DFT results

Crystal, Symmetry, Case, Functional, Remark, Work function [eV], expt.
Nb₂Fe, "I4/mmm, #139", "(100) face, thickness t = 4.7 Å", HSE06 hybrid DFT, -, 3.80, -
Hf₂Co₂In, -, "(100) slab, around 7 Å in thickness, indices relative to the ordered structure's axes, outermost Co exchanged for Ir", DFT (PBEsol), -, 3.97, -
AlB2-type zirconium diboride, -, "(10-11) face, thickness t = 12.9 Å", optB88-vdW, -, 4.35, "ZrB2 (P6/mmm): work function 3.67 eV (extrapolated to 0 K; increases linearly with temperature, thermionic emission)"
ruthenium diboride, "Pmmn, #59", "(100) face, thickness t = 10.0 Å", HSE06 hybrid DFT, -, 5.03, -
ScPtSn, -, "(110) slab, ~9 Å thick, outermost Pt replaced by Pd", r2SCAN meta-GGA, -, 3.85, -
MgRh₄Ge₆, "I-42m, #121", "(001) face, thickness t = 9.0 Å", DFT (PBEsol), -, 4.94, -
SrSiAs₂O₈, "C2/m, #12", "(100) face, thickness t = 11.8 Å", r²SCAN+D4, -, 7.46, -
BaPtZn, P63/mmc, "(11-20) surface, 8.8 Å film", r²SCAN+SOC, -, 2.82, -
iron chromium sulfide, "C2/m, #12", "(001) face, thickness t = 5.1 Å", r2SCAN meta-GGA, doubtful: the result may have an error that comes from the set-up or the analysis, 5.51, -
Ti₂Pd₂Ag, -, "(100) slab, around 15 Å in thickness, indices relative to the ordered structure's axes, outermost Pd exchanged for Ni", HSE06 hybrid DFT, doubtful, 3.62, -
AuGa, -, "(10-10) slab, ~10 Å thick, outermost Ga replaced by In", DFT (PBEsol), -, 4.13, -
Au3Ag2In2, C2/m, "(001) surface, 12.9 Å film", MS-PBEl, -, 4.65, -
CrPd₈, "I4/mmm, #139", "(100) face, thickness t = 16.4 Å", DFT (PBEsol), not the ground state, 4.89, -
Y2ScRh3, -, "(010) film, about 14 Å thick ({110} on the underlying cubic axes), with Co for the outermost Rh", HSE06 hybrid DFT, -, 3.13, -
MgHfAs2, R-3m, "(11-20) surface, 11.4 Å film", MS1, -, 4.31, -
RuZn₄, "I4/m, #87", "(110) face, thickness t = 8.8 Å", rev-vdW-DF2, -, 3.64, -
ScVO3, Pnma, "(001) surface, 5.0 Å film", DFT (PBEsol), -, 3.61, -
BaNiSi, -, "(001) slab, around 8 Å in thickness, indices relative to the ordered structure's axes, outermost Si exchanged for Pb", r2SCAN meta-GGA, -, 4.22, -
Mg₄Au₂Sn, "R-3m, #166", "(10-11) face, thickness t = 11.9 Å", r²SCAN+SOC, -, 3.66, -
Au5Cu, P-62m, "(10-10) surface, 17.0 Å film", HSEsol, -, 5.01, -
CaMg6Zn6, P6/mmm, "(10-11) surface, 4.2 Å film", GAM, -, 3.49, -
BaCa₂Mg₂In₂, "R-3m, #166", "(11-20) face, thickness t = 5.1 Å", DFT (PBEsol), -, 3.15, -
Ta₃NbC₂N₂, "P-6m2, #187", "(11-20) face, thickness t = 6.0 Å", r2SCAN meta-GGA, -, 4.37, -
V2CS, R-3m, "(11-20) surface, 4.6 Å film", HISS, doubtful: this k-mesh is coarse for a metal, 4.25, -
Ru3GaAl2, Cmmm, "(010) surface, 19.0 Å film", r2SCAN meta-GGA, -, 4.81, -
Y2PdGe2, P4/mbm, "(100) surface, 10.1 Å film", r²SCAN+SOC, -, 3.21, -
Ti2VIr3, P4/mmm, "(110) surface, 8.0 Å film", DFT-LDA, -, 4.61, -
SrNi₄P₂, "P4₂/mnm, #136", "(001) face, thickness t = 8.7 Å", vdW-DF3-opt2, -, 3.82, -
Ti₂Ni₃Si₄, "P-3m1, #164", "(11-20) face, thickness t = 5.7 Å", DFT (PBEsol), -, 4.48, -
Y2Pt6P, R-3m, "(0001) surface, 22.7 Å film", HSE03, -, 4.68, -
NdSbTe, "P4/nmm, #129", "(001) face, thickness t = 9.2 Å", r2SCAN meta-GGA, doubtful, 5.27, -
Cu₂InSi, "P2₁/m, #11", "(100) face, thickness t = 7.9 Å", DFT (PBEsol), -, 4.64, -